First-principles data

At the PBEsol level, InGaAl2N4 (P3m1) shows a hole mass (harmonic mean over directions) of 0.740 m_e.